DFT results

At the rev-vdW-DF2 level, Ta(NH3)Cp(CO)3 adsorbed on N-terminated ε-TaN(10-11) (remark: some starts fell apart, so it may be short-lived) shows a largest Ta-C bond length inside the adsorbate of 2.59 Å, a largest C-O bond length inside the adsorbate of 1.40 Å and a r(Ta–N) within the adsorbate of 2.31 Å.